hexagonal xenon in #194, P = 1.5 GPa by r2SCAN+D3(BJ) → elastic constant C33 22.54 GPa, elastic constant C44 4.71 GPa, Poisson's ratio (Hill average) 0.295
Nb5W4Co in P4/mmm by PBEsol (remark: not the ground state; doubtful) → elastic constant C33 376.9 GPa, elastic constant C44 55.94 GPa, Poisson's ratio (Hill average) 0.358, longitudinal speed of sound in a polycrystal 5.125 km/s, transverse speed of sound in a polycrystal 2.409 km/s, elastic Debye temperature 320.4 K
tetragonal Pt5GeP in #123 by PBEsol → elastic constant C33 317.8 GPa, elastic constant C44 10.19 GPa, Poisson's ratio (Hill average) 0.427, longitudinal speed of sound in a polycrystal 4.046 km/s, transverse speed of sound in a polycrystal 1.447 km/s, elastic Debye temperature 197.3 K
tetragonal HfZr4Ag in #123 by PBEsol → elastic constant C33 142.1 GPa, elastic constant C44 57.62 GPa, Poisson's ratio (Hill average) 0.331, longitudinal speed of sound in a polycrystal 4.301 km/s, transverse speed of sound in a polycrystal 2.163 km/s, elastic Debye temperature 261.1 K